Task: estimate the r2SCAN result for the As_Ga defect near the Al2O3/In0.5Ga0.5As(001) interface with cation termination (3.1 Å into the In0.5Ga0.5As from interface 1, the upper cation-terminated (001) face of In0.5Ga0.5As against Al2O3) (remark: one site in one model; one charge is only metastable; the same calculation in HSE06 missed its lab check).
Answer: trap energy ET − EV for the +2/+1 transition, with respect to the In0.5Ga0.5As valence band -0.02 eV